{"formula": "amorphous In-Ga-Zn-O (In:Ga:Zn = 2:2:1)", "case": "O atom (bonded to 2 In and 1 Ga; 2.49 Å from the defect) at interstitial H (charge -1; as H on metal; nearest metals In at 2.0 Å, Ga at 2.1 Å, In at 2.2 Å, Ga at 2.6 Å and Ga at 3.0 Å)", "xc": "HSE06 on r2SCAN geometries", "remark": "such values missed their lab check; a learned potential made the glass; usually not the lowest form at this charge", "¹⁷O quadrupolar coupling constant C_Q [MHz]": -3.96}
{"formula": "GaN(0001), with OH on three in four of the top Ga atoms and H2O on the rest, after adsorbing 1.0 HCl per nm²", "case": "1.05 nm² cell", "xc": "HSE06//r2SCAN+rVV10", "remark": "the polar slab has an unscreened field; the starting surface has a lower form", "energy of the highest occupied electronic state in the slab's upper half, with the vacuum level at zero [eV]": -7.54, "vacuum-referenced CBM projected on the upper half of the slab [eV]": -3.30}
{"formula": "loss of one Cl atom from adsorbed MoCl₄ to the Mo(110) surface, leaving MoCl₃* and Cl*, at a zinc precoverage of 14.3 atoms per nm²", "case": "slab area 1.12 × 10⁻¹⁴ cm² per cell", "xc": "optB88-vdW//rev-vdW-DF2", "remark": "the same calculation in rev-vdW-DF2 missed its lab check on clean surfaces' barriers", "transition-state energy relative to the adsorbed reactant [eV]": 0.61, "transition-state energy relative to the gas-phase reactant [eV]": -1.64, "change in transition-state energy from the clean surface, with both energies relative to the gas [eV]": 3.84}
{"formula": "gaseous PtF3", "case": "10 Pa in a N₂ background of 100 Pa", "xc": "unimolecular rate theory on PBE0-D3(BJ)", "remark": "the same calculation in ωB97M-V missed its lab check on main-group rates; spin-orbit coupling is treated only roughly", "log10 of the upper-bound overall first-order rate of one-step unimolecular decomposition in s⁻¹ at 100 °C": -17.7, "log10 of the upper-bound overall first-order rate of one-step unimolecular decomposition in s⁻¹ at 200 °C": -11.6, "log10 of the upper-bound overall first-order rate of one-step unimolecular decomposition in s⁻¹ at 300 °C": -7.6, "log10 of the upper-bound overall first-order rate of one-step unimolecular decomposition in s⁻¹ at 400 °C": -4.9, "temperature giving an upper bound of 0.01 s⁻¹ on the total first-order rate constant for one-step unimolecular decomposition [°C]": 560}
{"formula": "non-crystalline Si₃N₄ with 4.3 surface NH₂ and 4.3 surface NH per square nanometer", "case": "reaction N-H* + MoCl5 → N-MoCl4* + HCl at a full inhibitor layer of 1,2-ethanedithiol (bound by ethanedithiol + NH2* → C2H5S2* + NH3; 3.4 per nm²), 1.16 nm² of surface per supercell", "xc": "rev-vdW-DF2//r2SCAN+rVV10", "remark": "not checked against measurements; its edge-sharing tetrahedra may be unusually reactive; one patch of a glass that a learned potential made; the reference layer relaxed to a lower form; the slab has a lower form", "apparent activation energy relative to the separated reactants [eV]": 1.20, "reaction barrier from the adsorbed state [eV]": 2.21, "transition-state energy difference between the inhibited and uninhibited surfaces (inhibited − uninhibited, each at its best site) [eV]": 2.04, "E(adsorbed products) − E(separated reactants) [eV]": 0.15, "reaction energy between isolated reactants and isolated products [eV]": -0.07}
{"formula": "BuSH adsorbed on bare β-Mo2N(001)", "case": "coverage 0.69 per nm², reacted: split into C4H9S (on Mo) and H (on Mo), 1 S-H bond opened", "xc": "r2SCAN+rVV10", "remark": "this method missed its lab check; the surface is metastable, as it has a lower form; other products may be lower", "E_ads for reactive adsorption from the gas phase (negative if exothermic) [eV]": -3.13}
{"formula": "Si DB with Si_2O backbonding near the interface of HfO₂/SiO₂/Si(001)", "case": "0.5 Å into the Si from interface 4, the lower (001) face of Si against SiO2, total charge 0, reaction: Si• + H2 → Si-H + H", "xc": "r2SCAN+rVV10", "remark": "one path at one site in one model; the released atom ends up bonded, not free; the same calculation in HSE06 missed its lab check", "IS energy referenced to the separated reactants, neutral dangling bond and gas-phase H₂ [eV]": -0.28, "apparent activation energy relative to the separated neutral dangling bond and gas-phase H₂ [eV]": 0.74, "reaction energy for infinitely separated reactants and products [eV]": 1.00}
{"formula": "hydrogen-covered silicon (001)-2×1 surface with a single subsurface germanium atom immediately under the reacting site", "case": "reaction Si3H8(g) + H* → SiH3* + Si2H6(g) (exchange with a surface group; the molecule's Si atom gives one of its own H atoms to the leaving group, and takes the surface's) at a surface Si atom, slab model with a 2.36 nm² lateral cell", "xc": "r2SCAN+rVV10", "remark": "not checked against measurements; a higher saddle may lie on the way; a lower path may exist", "energy barrier measured from the adsorbed state [eV]": 1.90, "TS energy vs. separated reactants [eV]": 1.48, "energy barrier of the reverse surface reaction, from adsorbed products [eV]": 2.00, "overall reaction barrier, maximum energy rise from any state to a subsequent state, including product desorption [eV]": 1.90}
{"formula": "the aqueous equilibrium [Cu(H2O)6]²⁺ + H2PO4⁻ ⇌ [Cu(H2PO4)(H2O)5]⁺ + H2O", "case": "ligand, in any protonation state: phosphate", "xc": "LC-ωPBE-D3(BJ)/SMD//B3LYP-D4 with no outer waters", "remark": "the same calculation in ωB97M-V/SMD missed its lab check; the method's mean absolute error on like measurements is 8.8 log units", "log K for binding at 25 °C": 6.7}
{"formula": "the gas-phase dissociative electron attachment e⁻ + Sn(nBu)Cl3 → SnCl3 + nBu⁻", "xc": "B2GP-PLYP-D3(BJ)//ωB97X-D3(BJ)", "remark": "not checked against measurements", "minimum energy thermochemically required for the reaction at 0 K [eV]": 2.97}
{"formula": "the gas-phase dissociative electron attachment e⁻ + Rh(allyl)(CO)3 → Rh(CO)3 + allyl⁻", "xc": "PBE0-D3(BJ)//ωB97X-D3(BJ)", "remark": "not checked against measurements", "minimum energy thermochemically required for the reaction at 0 K [eV]": 1.81}
{"formula": "amorphous InGaZnO₄ (a-InGaZnO₄)", "case": "O atom (bonded to 3 In and 1 Ga; 3.76 Å from the defect) at an O vacancy (charge 0; the missing O was bonded to 3 In and 1 Ga; nearest metals Ga at 1.8 Å, In at 2.0 Å, In at 2.3 Å, In at 2.6 Å and Ga at 3.6 Å)", "xc": "HSE06 on r2SCAN geometries", "remark": "such values missed their lab check; a learned potential made the glass; it may ionize in a larger cell", "¹⁷O quadrupolar coupling constant C_Q [MHz]": -2.32}
{"formula": "(100) surface of HfF₄", "case": "reaction HfH2* + F* + H2(g) → HfH3* + HF(g) at a top Hf atom (originally bonded to 6 F), periodic surface cell, 1.52 nm² in area", "xc": "rev-vdW-DF2//r2SCAN+rVV10", "remark": "not checked against measurements", "reaction energy for uptake of the ligand [eV]": 2.07}
{"formula": "monoclinic Ga₂O₃", "case": "Ga-site Sb, Ga(oct) site, charge state 0, [defect] = 1 × 10²⁰ cm⁻³, 300 K, Boltzmann transport in the RTA", "xc": "r2SCAN + T-matrix and Boltzmann transport", "remark": "this method missed its lab check", "frequency below which phonons contribute 50% of κL [THz]": 2.3, "MFP at the 50% point of the phonon thermal conductivity accumulation function [nm]": 49}
{"formula": "Zn(C₂H₅)₂* dissociation into Zn(C₂H₅)* and C₂H₅* on Cl-precovered Rh(111) (6.0 Cl/nm²)", "case": "slab area 1.01 × 10⁻¹⁴ cm² per cell", "xc": "harmonic transition-state theory on optB88-vdW//rev-vdW-DF2", "remark": "the same calculation in rev-vdW-DF2 missed its lab check on clean surfaces' barriers; any barrier to entering the layer is left out; may be too fast, as any rise to the separated fragments isn't counted", "log10 of the reactive sticking coefficient at 300 °C, neglecting site blocking by the layer": 0.0}
{"formula": "HfO2", "sg": "Pca21", "case": "interstitial In, in the lowest form on its migration path", "xc": "r2SCAN", "remark": "depends on the cell's size; not checked against measurements", "ΔV_rel (q = +3, EF = EV) [Å^3]": 26.4, "defect relaxation volume in charge state +3 at EF = E_CBM [Å^3]": 31.8}
{"formula": "amorphous In-Ga-Zn oxide (In:Ga:Zn = 1:3:2)", "case": "O atom (neighbours Ga at 1.86 Å (which has 4 O), Zn at 1.89 Å (3 O), Ga at 1.99 Å (5 O); 2.43 Å from the defect) at interstitial H (charge 0; as H on metal; nearest metals Zn at 1.7 Å, Zn at 1.9 Å, Zn at 2.7 Å, In at 2.8 Å and Zn at 2.8 Å)", "xc": "HSE06 on r2SCAN geometries", "remark": "a learned potential made the glass; this form is never the stable one in HSE06", "s-projected atomic spin population (PAW sphere) [electrons]": 0.003, "p-projected spin density integrated over the atomic PAW sphere [electrons]": 0.083}
{"formula": "amorphous In-Ga-Zn-O (In:Ga:Zn = 2:1:2)", "case": "Ga atom (neighbours O at 1.89, 1.90, 1.93 and 1.96 Å; H at 1.74 Å; nearest metal Zn at 2.78 Å; 1.74 Å from the defect) at interstitial H (charge -1; as H on metal; nearest metals Ga at 1.7 Å, Ga at 1.8 Å, In at 2.7 Å, Zn at 3.0 Å and Ga at 3.3 Å)", "xc": "r2SCAN", "remark": "such values missed their lab check; a learned potential made the glass; usually not the lowest form at this charge", "NQCC C_Q for Ga-71 [MHz]": 20.5, "electric field gradient asymmetry parameter": 0.57}
{"formula": "α-cristobalite SiO₂(101) with 4.9 Q3 silanols (single Si-OH) per nm²", "case": "reaction O-MoCl3(OH)* + H2O → O-MoCl2(OH)2* + HCl (co-reactant's ligand exchange; following O-H* + MoCl5 → O-MoCl4* + HCl and then O-MoCl4* + H2O → O-MoCl3(OH)* + HCl; the grafted Mo is bonded to one O of the surface), slab model with a 1.63 nm² lateral cell", "xc": "transition-state theory on r2SCAN+rVV10", "remark": "this method missed its lab check on barriers; the products lie above the transition state", "log10(rate/s⁻¹) per free site from the gas at 1 Torr, 300 °C": 3.5, "log10(rate/s⁻¹) per free site from the gas at 1 Torr, 400 °C": 3.1, "log10(k/s⁻¹) from the adsorbed state at 100 °C": 1.6, "log10(k/s⁻¹) from the adsorbed state at 200 °C": 3.7, "log10(k/s⁻¹) from the adsorbed state at 300 °C": 5.1, "log10(k/s⁻¹) from the adsorbed state at 400 °C": 6.1}
{"formula": "InAs (space group F-43m) doped with 6.6×10²⁰ cm⁻³ S occupying 3.7% of the As sublattice", "case": "periodic dopant array, charge state q = 0, cell fixed to the undoped r2SCAN+rVV10 lattice, no SOC", "xc": "HSE06 on r2SCAN geometries", "remark": "this method missed its lab check; the sampled k-points may miss some valleys", "optical band gap widening (undoped host, same electron concentration, jellium background) [eV]": 1.487, "electron optical mass in the jellium-doped pure host at equal carrier density [mₑ]": 0.231, "bare plasma energy of the jellium-doped host at the same electron density [eV]": 1.98}
{"formula": "CH₃CH₂CH₂CH* → CH₃CH₂CH₂C* + H* on the Si-terminated Mo₃Si(110) surface", "xc": "harmonic transition-state theory on optB88-vdW//rev-vdW-DF2", "remark": "the same calculation in rev-vdW-DF2 missed its lab check on barriers", "log10(kf/s⁻¹) at 200 °C": 9.9, "log10(kf/s⁻¹) at 300 °C": 10.5, "log10(kf/s⁻¹) at 400 °C": 10.9, "log10 of the backward rate constant in site⁻¹ s⁻¹ at 300 °C and unit coverages": 11.9}
{"formula": "gaseous SnMe(OMe)3", "case": "name: trimethoxo(methyl)tin", "xc": "ωB97M-V//ωB97X-D3(BJ)", "change in cation energy upon geometry optimization from the neutral structure [eV]": -0.82}
{"formula": "gas-phase ion-pair formation e⁻ + GaH(NMe3) → Ga(NMe3)⁺ + H⁻ + e⁻", "xc": "B2GP-PLYP-D3(BJ)//ωB97X-D3(BJ)", "remark": "not checked against measurements", "minimum energy thermochemically required for the reaction at 0 K [eV]": 6.94}
{"formula": "the gas-phase reaction BiH2I → BiH2 + I", "xc": "ωB97M(2)//PBE0-D3(BJ)", "remark": "not checked against measurements", "bond strength as the dissociation enthalpy at T = 298 K [kJ mol⁻¹]": 195.1}